Simulation summary

When trigonal zirconium manganese silicide Zr5Mn5Si6 (space group P31m, #157) is calculated with DFT (r2SCAN) (remark: doubtful: it includes the strain energy of another functional's geometry), the ΔEf is -0.50 eV/atom. We ran DFT-PBEsol on monoclinic platinum palladium nickel germanide Pt2PdNiGe4 (space group Pm, #6) and found that its ΔEf is -0.48 eV/atom.